First-principles data

Calculations on O7Pu2Ra2 (Imma, no. 74) with r2SCAN+U yield an other spins edge below the valence band top of 0.96 eV and an other spins edge above the conduction band bottom of 0.61 eV.

With r2SCAN, we obtain for NaB3O3(OH)4 (C2/c) a field gradient Vzz (Na) of 0.45 ×10²¹ V/m², a field gradient's asymmetry (Na) of 0.72, a quadrupole coupling size (Na) of 1.14 MHz and a highest NQR line (Na) of 0.619 MHz.

With r2SCAN, we obtain for Pt4Rh4Ti (Cm, no. 8) a mean interband ε2 from 800 to 2500 nm of 94.

Calculations on CGaMoNb (P6_3mc, no. 186) with r2SCAN yield a mean Bader charge (Nb) of 1.25 e, a mean Bader charge (Mo) of 0.88 e, a mean Bader charge (Ga) of -0.47 e and a mean Bader charge (C) of -1.66 e.

Calculations on BiCl2LaO2 (P4mm, no. 99) with r2SCAN shifted to the HSE06 gap yield an onset of direct absorption at 1 per μm of 3.94 eV, a calculated onset above band gap of 0.39 eV, an onset of direct absorption at 10 per μm of 5.01 eV, a direct absorption at 589 nm of 0.00 per μm and an efficiency of an ideal solar cell 0.5 μm thick by direct absorption of 0.1 %.

Calculations on CKO (I4/mmm, no. 139) with r2SCAN yield a r2SCAN gap without the coupling of 2.86 eV.

Calculations on Ca8InN4 (I4/m, no. 87) with r2SCAN yield a resistivity times mean free path along worst axis of 782 ×10⁻¹⁶ Ω m² and a spin polarisation of current of -29 %.

With r2SCAN, we obtain for AgMg3Pd5 (P6_3/mcm, no. 193) a colour CIELAB (L*) of 80, a colour CIELAB (a*) of -1, a colour CIELAB (b*) of 4 and a colour CIELAB (C*) of 4.

Calculations on SmRu4B4 (I41/acd) with r2SCAN yield a plasma frequency of 2.31 eV, a rms Fermi velocity of 1.69 ×10⁵ m/s, a resistivity times mean free path of 16.8 ×10⁻¹⁶ Ω m², a lowest plasma frequency of 1.75 eV, a highest plasma frequency of 2.54 eV and a resistivity times mean free path along best axis of 14.0 ×10⁻¹⁶ Ω m².

Calculations on BaLi2O7P2 (C2/c, no. 15) with r2SCAN yield a mean Bader basin volume (Li) of 3.1 Å³, a mean Bader basin volume (Ba) of 24.1 Å³, a mean Bader basin volume (P) of 2.8 Å³ and a mean Bader basin volume (O) of 16.2 Å³.

With HSE06, we obtain for GaI4KTl2 (P2/m, no. 10) a calculated band gap of 2.54 eV.

Calculations on Mg7Bi (Fm-3m) with r2SCAN yield a bulk modulus of 42 GPa.

Calculations on Ba3Bi3Sc (Cmce, no. 64) with r2SCAN+rVV10 yield a volume of 42.1 Å³ per atom.

With r2SCAN, we obtain for Ba7HfN6 (Pbcn, no. 60) a mean Bader basin volume (Ba) of 27.0 Å³, a mean Bader basin volume (Hf) of 13.1 Å³ and a mean Bader basin volume (N) of 20.5 Å³.

With GW (G0W0 from r2SCAN), we obtain for Ga2O7Si2 (P2_1/c, no. 14) a calculated least direct gap of 7.20 eV, a quasiparticle weight at valence top of 0.80, a quasiparticle weight at conduction bottom of 0.86, a calculated band gap with spin-orbit coupling of 7.10 eV and a calculated least direct gap with spin-orbit coupling of 7.20 eV.

With r2SCAN+rVV10, we obtain for MgIn2Bi2 (Cm) a mean Bader basin volume (Mg) of 9.1 Å³, a mean Bader basin volume (In) of 27.5 Å³ and a mean Bader basin volume (Bi) of 43.8 Å³.